First-principles data

CdVAlO₄ (space group Imma, #74) by r²SCAN → highest zone-centre vibration of the computed cell 725.9 cm⁻¹, largest spin moment on one atom 1.658 μB
NbFeP (space group F-43m, #216), on the lattice of NbFeAs by TASK → largest spin moment on one atom 0.000 μB